r2SCAN gives BiMgO3 (Pnma, No. 62) (remark: has imaginary modes) a most negative phonon frequency of -462 1/cm. r2SCAN predicts that K4V2O7 (C2/m, No. 12) (remark: has imaginary modes) has a most negative phonon frequency of -50 1/cm, a highest phonon frequency ω_max of 954 1/cm and a highest zone-center longitudinal optical phonon frequency of 954 1/cm. r2SCAN gives SrScPO (Pmc2_1, No. 26) (remark: has imaginary modes) a most negative phonon frequency of -29 1/cm, a highest phonon frequency ω_max of 626 1/cm and a highest zone-center longitudinal optical phonon frequency of 625 1/cm. r2SCAN+rVV10 predicts that Cs2PaI5Cl (I4mm, No. 107) (remark: has imaginary modes) has a most negative phonon frequency of -21 1/cm, a highest phonon frequency ω_max of 291 1/cm and a highest zone-center longitudinal optical phonon frequency of 291 1/cm. r2SCAN predicts that Ca3Zr2O7 (Cmcm, No. 63) (remark: has imaginary modes) has a most negative phonon frequency of -143 1/cm and a highest phonon frequency ω_max of 787 1/cm. r2SCAN+rVV10 predicts that Sr2Sb2O2Te3 (C2/m, No. 12) (remark: has imaginary modes) has a most negative phonon frequency of -11 1/cm, a highest phonon frequency ω_max of 595 1/cm and a highest zone-center longitudinal optical phonon frequency of 590 1/cm. r2SCAN predicts that La3Zn3Ge2SbO14 (P321) (remark: has imaginary modes) has a most negative phonon frequency of -57 1/cm, a highest phonon frequency ω_max of 794 1/cm and a highest zone-center longitudinal optical phonon frequency of 794 1/cm. r2SCAN+rVV10 gives Cr2Ta2O11 (R-3m, No. 166) (remark: has imaginary modes) a most negative phonon frequency of -55 1/cm, a highest phonon frequency ω_max of 1102 1/cm and a highest zone-center longitudinal optical phonon frequency of 1102 1/cm. r2SCAN predicts that BaBiBS4 (C2/m, No. 12) (remark: has imaginary modes) has a most negative phonon frequency of -34 1/cm, a highest phonon frequency ω_max of 919 1/cm and a highest zone-center longitudinal optical phonon frequency of 916 1/cm. r2SCAN gives KHSi2O5 (Pnma, No. 62) (remark: has imaginary modes) a most negative phonon frequency of -583 1/cm, a highest phonon frequency ω_max of 1459 1/cm and a highest zone-center longitudinal optical phonon frequency of 1459 1/cm. r2SCAN gives AgMnTiS4 (Imma, No. 74) (remark: has imaginary modes) a most negative phonon frequency of -30 1/cm. r2SCAN+U predicts that FrTlNiF6 (Imma) (remark: has imaginary modes) has a most negative phonon frequency of -25 1/cm, a highest phonon frequency ω_max of 554 1/cm and a highest zone-center longitudinal optical phonon frequency of 544 1/cm. r2SCAN+U gives CoF3 (P4/mbm, No. 127) (remark: has imaginary modes) a most negative phonon frequency of -61 1/cm, a highest phonon frequency ω_max of 677 1/cm and a highest zone-center longitudinal optical phonon frequency of 677 1/cm. r2SCAN gives β-BaHf(PO4)2 (remark: has imaginary modes) a most negative phonon frequency of -62 1/cm, a highest phonon frequency ω_max of 1215 1/cm and a highest zone-center longitudinal optical phonon frequency of 1212 1/cm. r2SCAN gives Ba2LaHfO6 (C2/m, No. 12) (remark: has imaginary modes) a most negative phonon frequency of -33 1/cm. r2SCAN gives CuMgPdF6 (P4_2nm, No. 102) (remark: has imaginary modes) a most negative phonon frequency of -43 1/cm, a highest phonon frequency ω_max of 551 1/cm and a highest zone-center longitudinal optical phonon frequency of 551 1/cm. r2SCAN+rVV10 gives BiInS2 (R-3m, No. 166) (remark: has imaginary modes) a most negative phonon frequency of -49 1/cm and a highest phonon frequency ω_max of 342 1/cm. r2SCAN+rVV10 gives Tl3ZnCl5 (I4/mcm, No. 140) (remark: has imaginary modes) a most negative phonon frequency of -29 1/cm, a highest phonon frequency ω_max of 313 1/cm and a highest zone-center longitudinal optical phonon frequency of 313 1/cm. r2SCAN+rVV10 gives Co(SCN)2 (C2/m, No. 12) (remark: has imaginary modes) a most negative phonon frequency of -98 1/cm, a highest phonon frequency ω_max of 2207 1/cm and a highest zone-center longitudinal optical phonon frequency of 2205 1/cm. r2SCAN gives CaCu2SiSe4 (I-42m) (remark: has imaginary modes) a most negative phonon frequency of -43 1/cm, a highest phonon frequency ω_max of 435 1/cm and a highest zone-center longitudinal optical phonon frequency of 435 1/cm. r2SCAN gives BaAgRu2O8 (C2/m, No. 12) (remark: has imaginary modes) a most negative phonon frequency of -73 1/cm. r2SCAN predicts that SrCa2MgF8 (P2/m, No. 10) (remark: has imaginary modes) has a most negative phonon frequency of -87 1/cm, a highest phonon frequency ω_max of 497 1/cm and a highest zone-center longitudinal optical phonon frequency of 497 1/cm. r2SCAN predicts that K3HoV2O8 (P-3m1, No. 164) (remark: has imaginary modes) has a most negative phonon frequency of -50 1/cm, a highest phonon frequency ω_max of 1011 1/cm and a highest zone-center longitudinal optical phonon frequency of 1011 1/cm. r2SCAN+rVV10 gives BaCaZnSe3 (Cmcm, No. 63) (remark: has imaginary modes) a most negative phonon frequency of -16 1/cm, a highest phonon frequency ω_max of 260 1/cm and a highest zone-center longitudinal optical phonon frequency of 260 1/cm. r2SCAN gives In2AlF6 (C2/m, No. 12) (remark: has imaginary modes) a most negative phonon frequency of -41 1/cm. r2SCAN gives Sr3MgSi2O8 (P-3m1, No. 164) (remark: has imaginary modes) a most negative phonon frequency of -69 1/cm, a highest phonon frequency ω_max of 1118 1/cm and a highest zone-center longitudinal optical phonon frequency of 1118 1/cm. r2SCAN gives LiEuTiO4 (Pbcm, No. 57) (remark: has imaginary modes) a most negative phonon frequency of -101 1/cm. r2SCAN+U gives tetragonal V2O(PO4) (remark: has imaginary modes) a most negative phonon frequency of -51 1/cm. r2SCAN gives BaGeF6 (R-3m, No. 166) (remark: has imaginary modes) a most negative phonon frequency of -35 1/cm, a highest phonon frequency ω_max of 657 1/cm and a highest zone-center longitudinal optical phonon frequency of 654 1/cm. r2SCAN predicts that WO3 (Im-3, No. 204) (remark: has imaginary modes) has a most negative phonon frequency of -284 1/cm and a highest phonon frequency ω_max of 1064 1/cm. r2SCAN predicts that Ag3AsS3 (R3c) (remark: has imaginary modes) has a most negative phonon frequency of -18 1/cm and a highest phonon frequency ω_max of 363 1/cm. r2SCAN+rVV10 gives Ge3As2Se6 (R-3m, No. 166) (remark: has imaginary modes) a most negative phonon frequency of -83 1/cm and a highest phonon frequency ω_max of 231 1/cm.